Simulation summary

With r²SCAN, we obtain for Ca$_{3}$Ga$_{3}$Si$_{2}$ in Cmcm a resistivity times mean free path along worst axis of 74.6 ×10⁻¹⁶ Ω m².

With r²SCAN, we obtain for MoTi$_{2}$ in C2/m a resistivity times mean free path along worst axis of 13.7 ×10⁻¹⁶ Ω m².

Calculations on CoCuRhTa in Pmmm with r²SCAN yield a resistivity times mean free path along worst axis of 33.5 ×10⁻¹⁶ Ω m².

With r²SCAN, we obtain for MgPd$_{2}$Zn$_{3}$ in C2/m a resistivity times mean free path along worst axis of 15.2 ×10⁻¹⁶ Ω m².

With r²SCAN, we obtain for Au$_{3}$Mg$_{3}$Zn$_{2}$ in Immm a resistivity times mean free path along worst axis of 10.5 ×10⁻¹⁶ Ω m².

Calculations on Ga$_{6}$RhSr in P4/mmm with r²SCAN yield a resistivity times mean free path along worst axis of 26.5 ×10⁻¹⁶ Ω m².

Calculations on Au$_{2}$Ba$_{5}$Mg in I4/mcm with r²SCAN yield a resistivity times mean free path along worst axis of 53.2 ×10⁻¹⁶ Ω m² and a spin polarisation of current of 36 %.

With r²SCAN, we obtain for Ga$_{6}$Mg$_{5}$ in P6$_{3}$/mcm a resistivity times mean free path along worst axis of 23.0 ×10⁻¹⁶ Ω m².

Calculations on PaRuPH in P4/nmm with r²SCAN yield a resistivity times mean free path along worst axis of 20.8 ×10⁻¹⁶ Ω m².

With r²SCAN, we obtain for AuPdPt in P3m1 a resistivity times mean free path along worst axis of 9.57 ×10⁻¹⁶ Ω m² and a spin polarisation of current of 0.0 %.

With r²SCAN, we obtain for CCaCo$_{2}$Si in Cmcm a resistivity times mean free path along worst axis of 18.5 ×10⁻¹⁶ Ω m².

Calculations on Ca$_{5}$Ni in Pnma with r²SCAN yield a resistivity times mean free path along worst axis of 31.5 ×10⁻¹⁶ Ω m².

With r²SCAN, we obtain for IrMgNiSn in I-4m2 a resistivity times mean free path along worst axis of 20.0 ×10⁻¹⁶ Ω m².

Calculations on MoTa$_{7}$ in Pmmm with r²SCAN yield a resistivity times mean free path along worst axis of 10.4 ×10⁻¹⁶ Ω m².

With r²SCAN, we obtain for BiS$_{2}$Y$_{3}$ in P-3m1 a resistivity times mean free path along worst axis of 52.0 ×10⁻¹⁶ Ω m².

With r²SCAN, we obtain for Sc2WRh9 in P4/mmm a resistivity times mean free path along worst axis of 11.6 ×10⁻¹⁶ Ω m².

Calculations on Y2Ag2Al3 in C2/m with r²SCAN yield a resistivity times mean free path along worst axis of 30.1 ×10⁻¹⁶ Ω m².

Calculations on BaPdZn$_{2}$ in R3m with r²SCAN yield a resistivity times mean free path along worst axis of 23.1 ×10⁻¹⁶ Ω m².

Calculations on Al$_{3}$BaPt$_{2}$ in Cmcm with r²SCAN yield a resistivity times mean free path along worst axis of 40.7 ×10⁻¹⁶ Ω m².

With r²SCAN, we obtain for MgPd$_{4}$Zn$_{2}$Zr in P4/mmm a resistivity times mean free path along worst axis of 20.6 ×10⁻¹⁶ Ω m².

With r²SCAN, we obtain for Mg$_{2}$N$_{4}$NbZr in P2/m a resistivity times mean free path along worst axis of 29.6 ×10⁻¹⁶ Ω m².

Calculations on BaGeMg$_{2}$Si in I4mm with r²SCAN yield a resistivity times mean free path along worst axis of 69.9 ×10⁻¹⁶ Ω m².

With r²SCAN, we obtain for Fe$_{5}$V$_{4}$Zn in P4/mmm a resistivity times mean free path along worst axis of 69.8 ×10⁻¹⁶ Ω m².

Calculations on Au$_{7}$In$_{2}$Sr$_{2}$ in C2/m with r²SCAN yield a resistivity times mean free path along worst axis of 24.6 ×10⁻¹⁶ Ω m².

With r²SCAN, we obtain for Al$_{3}$Cu$_{2}$NiScY$_{2}$ in Amm2 a resistivity times mean free path along worst axis of 18.8 ×10⁻¹⁶ Ω m².

With r²SCAN, we obtain for CeYPt2 in Amm2 a resistivity times mean free path along worst axis of 22.8 ×10⁻¹⁶ Ω m².

With r²SCAN, we obtain for GaHf3N2 in P63/mmc a resistivity times mean free path along worst axis of 27.2 ×10⁻¹⁶ Ω m².

Calculations on AgAu$_{4}$Zn$_{10}$ in R-3m with r²SCAN yield a resistivity times mean free path along worst axis of 11.8 ×10⁻¹⁶ Ω m².

With r²SCAN, we obtain for Al$_{4}$Pt$_{2}$Rh in R-3m a resistivity times mean free path along worst axis of 42.6 ×10⁻¹⁶ Ω m².

With r²SCAN, we obtain for AlMnPd$_{6}$ in P4/mmm a resistivity times mean free path along worst axis of 9.58 ×10⁻¹⁶ Ω m² and a spin polarisation of current of 18 %.

With r²SCAN, we obtain for Al$_{6}$AuCuLa$_{2}$ in P4mm a resistivity times mean free path along worst axis of 28.0 ×10⁻¹⁶ Ω m².

With r²SCAN, we obtain for FeHf$_{2}$P in P2$_{1}$/m a resistivity times mean free path along worst axis of 44.7 ×10⁻¹⁶ Ω m².